DFT results

At the SevenNet-0 (machine-learned potential) level, the (111) surface of L12 LaPb3 (space group Pm-3m) (8.6 Å film) shows a specific surface energy of 0.40 J/m2.
At the optB88-vdW level, WTiO4(010) (space group Cmmm) (thickness t = 13.7 Å) shows a specific surface energy of 1.08 J/m2.
At the r2SCAN level, the (001) surface of FeGa3 (space group P42/mnm) (6.6 Å film) (remark: doubtful: it includes the strain energy of another functional's geometry) shows a specific surface energy of 1.93 J/m2.
According to PBE, the (010) surface of TiNbO4 (space group Pnc2) (7.0 Å film) (remark: doubtful: it includes the strain energy of another functional's geometry) has a specific surface energy of 1.21 J/m2.
At the LAK level, LaYO3(11-20) (space group P-3m1) (thickness t = 7.5 Å) (remark: doubtful: it includes the strain energy of another functional's geometry) shows a specific surface energy of 1.18 J/m2.
At the PW91 level, HfO2(100) (space group P42/nmc) (thickness t = 7.2 Å) (remark: doubtful: it includes the strain energy of another functional's geometry) shows a specific surface energy of 1.05 J/m2.
At the PET-MAD-S 1.6 (machine-learned potential) level, YScAlN3(11-20) (space group P3m1) (thickness t = 6.4 Å) shows a specific surface energy of 2.00 J/m2.
According to PBE, Sr2NiMoO6(100) (space group I4/m) (thickness t = 5.6 Å) (remark: not the ground state) has a specific surface energy of 0.71 J/m2.
At the PBE+D3 level, Cd2Zn3S3Te2(11-20) (space group R3m) (thickness t = 4.1 Å) (remark: doubtful: it includes the strain energy of another functional's geometry) shows a specific surface energy of 0.32 J/m2.
According to WC, hcp Ag(11-20) (space group P63/mmc) (thickness t = 5.9 Å) (remark: doubtful: it includes the strain energy of another functional's geometry) has a specific surface energy of 1.14 J/m2. In the lab, Ag (Fm-3m) shows a mean surface energy of 1.14 J/m².
According to optB86b-vdW, tetragonal SnP(100) (thickness t = 11.6 Å) (remark: doubtful: it includes the strain energy of another functional's geometry) has a specific surface energy of 0.73 J/m2.
According to SevenNet-l3i5 (machine-learned potential), CoAgAl4(11-20) (space group R-3m) (thickness t = 8.3 Å) has a specific surface energy of 1.14 J/m2.